## bare W(110) slab, reaction HfCpCl3 → C5H4Cl3Hf* + H* (by C-H scission; HfCpCl3 = trichloro(cyclopentadienyl)hafnium), 1.13 nm² cell, gas at 10 Pa
transition-state theory on optB88-vdW//r²SCAN+rVV10 results
remark: r2SCAN+rVV10 missed its lab check on sticking probabilities; a lower path may exist; with estimated vibrations
log10 of the reverse rate constant in s⁻¹ at 250 °C: 2.3
log10 of the reactive sticking coefficient at 250 °C: 0.0